Simulation summary

Compound & Symmetry & Functional & Result & experiment \\
\hline
PdAs$_2$O$_6$ & P-31m, no. 162 & r²SCAN & density 6.15 g/cm³; energy above competing phases -22 meV/atom & - \\
alpha-GaF$_3$ & - & r²SCAN & density 4.57 g/cm³; energy above competing phases -1028 meV/atom; cohesive energy 4.27 eV/atom & density 4.47 g/cm³ (trigonal, heated in F2 at 630 C), cohesive energy 4.35 eV per atom (heats of formation) \\
NaCaFe2Si4O12 & P1 & r2SCAN+U & density 3.61 g/cm³; energy above competing phases 1 meV/atom & - \\
SrP$_3$ & C2/m, no. 12 & r²SCAN & density 3.34 g/cm³; energy above competing phases -34 meV/atom; cohesive energy 3.77 eV/atom & - \\
Hf$_3$Ni$_2$Si$_3$ & Cmcm, no. 63 & r²SCAN & density 10.16 g/cm³; energy above competing phases -1 meV/atom; cohesive energy 6.20 eV/atom; states at Fermi level 0.40 per eV per atom & density 9.97 g/cm³ (orthorhombic, X-ray density, X-ray diffraction) \\
BaSc$_2$F$_8$ & C2, no. 5 & r²SCAN & density 3.85 g/cm³; energy above competing phases 23 meV/atom; cohesive energy 5.80 eV/atom & - \\
SrBe2N2 & I4/mcm & r²SCAN & density 3.75 g/cm³; energy above competing phases -122 meV/atom; cohesive energy 5.02 eV/atom & - \\
SiTeS & P2$_1$/c, no. 14 & r2SCAN+rVV10 & density 3.57 g/cm³; energy above competing phases 28 meV/atom; cohesive energy 3.86 eV/atom & - \\
MgInGaSe4 & I-4 & r2SCAN+rVV10 & density 4.72 g/cm³; energy above competing phases 6 meV/atom; cohesive energy 3.53 eV/atom & - \\
LiIr$_3$ & P6$_3$/mmc, no. 194 & r²SCAN & density 17.97 g/cm³; energy above competing phases 230 meV/atom; cohesive energy 5.71 eV/atom; states at Fermi level 0.90 per eV per atom & - \\
Sc$_3$Ni$_2$Zn$_3$ & P-62m, no. 189 & r²SCAN & density 5.65 g/cm³; energy above competing phases 45 meV/atom; cohesive energy 3.64 eV/atom; states at Fermi level 0.64 per eV per atom & - \\
trigonal Se & - & r2SCAN+rVV10 & density 4.86 g/cm³; energy above competing phases 0 meV/atom; cohesive energy 2.69 eV/atom & density 4.82 g/cm³ (hexagonal-rhombohedral (grey, metallic)), cohesive energy 227 kJ/mol (atomisation energy) \\
Mg$_2$ZnS$_3$ & Cmc2$_1$, no. 36 & r2SCAN+rVV10 & density 2.71 g/cm³; energy above competing phases 44 meV/atom; cohesive energy 3.84 eV/atom & - \\
V$_5$Ge & Cmmm, no. 65 & r2SCAN+rVV10 & density 6.83 g/cm³; energy above competing phases 48 meV/atom; cohesive energy 5.02 eV/atom; states at Fermi level 0.79 per eV per atom & - \\
Sc$_2$Rh$_5$BeB$_2$ & P4/mbm, no. 127 & r²SCAN & density 8.43 g/cm³; energy above competing phases -58 meV/atom; cohesive energy 6.03 eV/atom; states at Fermi level 0.39 per eV per atom & - \\
Mg4V2O9 & P-3c1 & r2SCAN+U & density 3.83 g/cm³; energy above competing phases 66 meV/atom & - \\